- Ti₂Te₂P, 2D sheet, two layers, turned 180°, Te over P: rev-vdW-DF2 work function Φ 5.15 eV
- SnSiCS, 2D sheet, two layers, turned 180°, Sn over S: LAK (remark: doubtful) work function Φ 3.29 eV